First-principles data

* germanium dangling bond back-bonded to three germanium atoms near the interface of GeO2 with Ge(001), 1.5 Å into the Ge from interface 2, total charge 0, reaction: Ge• + H2 → Ge-H + H: HSE06 (remark: one path at one site in one model; the released atom ends up bonded, not free; more than one step, with one saddle converged; not checked against measurements) forward activation energy 1.35 eV